Computed values

According to r2SCAN with semicore states, a Zn atom (bonded to 4 O at 1.88 to 2.13 Å) in amorphous InGaZnO4 quenched at 270 K/ps (quenched structure 4, no defects) (remark: such values missed their lab check; a learned potential made the glass) has a ⁶⁷Zn quadrupolar coupling constant C_Q of -25.3 MHz.
According to LAK on r2SCAN geometries, a Zn atom (bonded to 4 O; 3.76 Å from the defect) (the higher in coupling of 2 such) at an O vacancy (charge 0; the missing O was bonded to 1 In, 1 Ga and 2 Zn; nearest metals Ga at 1.7 Å, Zn at 1.7 Å, Zn at 1.9 Å, In at 2.8 Å and Ga at 3.5 Å) in amorphous In-Ga-Zn oxide (In:Ga:Zn = 1:3:6) (remark: such values missed their lab check; a learned potential made the glass) has a ⁶⁷Zn quadrupolar coupling constant C_Q of 18.2 MHz.